We ran LAK with a full core hole on r²SCAN geometries on an O atom (of a hydroxyl; neighbours Ga at 1.87 Å (which has 5 O), In at 2.10 Å (6 O); H at 0.995 Å; 1.0 Å from the defect) at interstitial H (charge +1; as a hydroxyl; nearest metals Ga at 2.3 Å, In at 2.6 Å, Ga at 2.6 Å, Zn at 2.7 Å and Ga at 2.9 Å) in amorphous InGaZnO4 (1 eV broadening, energy scale calibrated to ZnO's measured peak) (remark: not checked against measurements; a learned potential made the glass) and found that its maximum cross section σ_max of the sole O K-edge absorption peak is 1.50 Mb.